Simulation summary

tetragonal Nb3Si2 (P4/mbm); r2SCAN meta-GGA; crystallographic density Dx: 7.00 g cm⁻³; energy relative to competing phases: 16 meV/atom; atomization energy per atom: 6.42 eV per atom; density of states at the Fermi level: 0.66 per eV per atom
moganite (SiO2) (C2/c), interstitial Cu; r²SCAN, against HSE06's band edges; donor transition level below the conduction band minimum: 1.74 eV; acceptor energy level EA measured from the top of the valence band: 6.04 eV; depth of the defect's deepest level from the nearer band edge: 1.74 eV
monoclinic CaIrB (C2/m); r2SCAN meta-GGA; ΔHf: -0.31 eV per atom
orthorhombic Bi5Ta3O15 (Pnc2); HSE06 hybrid DFT; theoretical energy band gap: 2.81 eV
double perovskite Ba2YSbO6 (Fm-3m); r2SCAN meta-GGA; ε_STH − ε_VBM: 1.51 eV; energy gain upon hole self-trapping: 0.37 eV
monoclinic Ce3Th4O14 (C2/m); HSE06 hybrid DFT; theoretical smallest direct gap: 3.48 eV
triclinic Al7Ti8SbN16 (P-1); r2SCAN meta-GGA; ΔHf: -1.34 eV per atom
hexagonal Gd2Sn(11-20) slab (P6_3/mmc); r2SCAN meta-GGA; WF: 3.55 eV